Simulation summary

Task: estimate the MACE-MPA-0 (machine-learned potential) result for a neutral Ni vacancy (next to 4 Fe and 8 Ni) in FeCoPtNi5 [P4/mmm] (32-atom host supercell, chemical potentials taken from the elemental phases).
Answer: defect formation energy 1.7 eV

Task: estimate the HSEsol result for USi3 [Pm-3m].
Answer: density of states within about 0.4 eV of the Fermi level 0.505 states/eV per atom